DFT results

When conduction electrons in BiInS<sub>3</sub> in Pnma is calculated with HSE06+SOC, the 900 K Seebeck coefficient when doped to 1e+18 carriers per cubic centimeter is -576 μV K⁻¹, the 900 K Seebeck coefficient when doped to 1e+19 carriers per cubic centimeter is -378 μV K⁻¹, the 900 K Seebeck coefficient when doped to 1e+20 carriers per cubic centimeter is -191 μV K⁻¹ and the 900 K Seebeck coefficient when doped to 1e+21 carriers per cubic centimeter is -61 μV K⁻¹.
When p-type transport in alpha-silver gallate in R-3m is calculated with r²SCAN+SOC (remark: The undoped crystal's own electrons and holes change the coefficient by 10 μV/K or more up to 10¹⁸ per cm³ at 900 K, and the second set's often at heavier doping and lower temperature too. Those values hang on the gap, and on giving electrons and holes the same relaxation time. r2SCAN usually makes a gap too narrow. HSE06 gives these bands a gap of 2.01 eV), the 900 K Seebeck coefficient when doped to 1e+18 carriers per cubic centimeter is 641 μV K⁻¹, the 900 K Seebeck coefficient when doped to 1e+19 carriers per cubic centimeter is 622 μV K⁻¹, the 900 K Seebeck coefficient when doped to 1e+20 carriers per cubic centimeter is 426 μV K⁻¹ and the 900 K Seebeck coefficient when doped to 1e+21 carriers per cubic centimeter is 230 μV K⁻¹.
When conduction electrons in Bi<sub>6</sub>TiO<sub>8</sub>(PO<sub>4</sub>)<sub>2</sub> in C2 is calculated with r²SCAN+SOC, the 900 K Seebeck coefficient when doped to 1e+18 carriers per cubic centimeter is -763 μV K⁻¹, the 900 K Seebeck coefficient when doped to 1e+19 carriers per cubic centimeter is -565 μV K⁻¹, the 900 K Seebeck coefficient when doped to 1e+20 carriers per cubic centimeter is -366 μV K⁻¹ and the 900 K Seebeck coefficient when doped to 1e+21 carriers per cubic centimeter is -163 μV K⁻¹.
When conduction electrons in BaSbO(BO<sub>3</sub>) in Pnma is calculated with HSE06+SOC, the 900 K Seebeck coefficient when doped to 1e+18 carriers per cubic centimeter is -730 μV K⁻¹, the 900 K Seebeck coefficient when doped to 1e+19 carriers per cubic centimeter is -532 μV K⁻¹, the 900 K Seebeck coefficient when doped to 1e+20 carriers per cubic centimeter is -337 μV K⁻¹ and the 900 K Seebeck coefficient when doped to 1e+21 carriers per cubic centimeter is -157 μV K⁻¹.